First-principles data

Within r2SCANh, Mg4Hg4Si8P15N (P1) is found to have a calculated band gap of 2.00 eV. Within RPBE, a (001)-oriented surface of zirconium molybdenum nitride ZrMoN (P4/nmm) (remark: on (001), next to N and Zr) is found to have a barrier to splitting gaseous H2 in RPBE of 0.827 eV, a transition-state energy for splitting H2 in RPBE of 0.83 eV and an energy of H2's fragments side by side in RPBE of 0.79 eV. Interstitial C in NiCu15 (P-6m2) was studied in r2SCAN, where its binding energy of one added C atom equals -1.80 eV, its volume that one added C atom takes up equals 9.1 Å³ and its change of the cell's net moment with one C atom added equals 0.00 μB. Interstitial He (He_i) in lead oxide PbO2 (Pnma) was studied in r2SCAN, where its binding energy of one added He atom equals -0.78 eV, its volume that one added He atom takes up equals 4.7 Å³ and its change of the cell's net moment with one He atom added equals 0.00 μB. A (11-20)-oriented surface of strontium gallium oxide Sr3Ga2O6 (R-3m) was studied in r2SCAN, where its surface energy equals 1.05 J/m2. A (001)-oriented surface of ScSbS3 (P21/m) was studied in r2SCAN+rVV10, where its surface energy equals 0.14 J/m2. Within the study of adsorption in HSE06+D4 (starting from r2SCAN's structures), a (001)-oriented surface of zirconium tantalum nitride ZrTaN (P4/nmm) is found to have an adsorption energy of CO by HSE06+D4 of -0.85 eV. Within r2SCAN, the Mg-Mn-Pd compound Mg2MnPd5 (Pbam) is found to have a formation energy of -0.57 eV/atom. Ho2NBr2 (R-3m) was studied in r2SCAN+rVV10 (remark: 4f moments left out), where its net magnetic moment equals 0.00 μB/atom. Within RPA, on RPBE's structures, the (001) surface of ThCr2Si2-type SrCo2Si2 (I4/mmm) (sites: 1) is found to have an adsorption energy of Cl in the RPA of -2.36 eV. Within r2SCAN+rVV10, CsPbIBr2 (Pnma) is found to have a formation energy of -1.38 eV/atom. Within r2SCANh, Y18Cu6GeSi5S42 (R3) is found to have a formation energy of -1.80 eV/atom.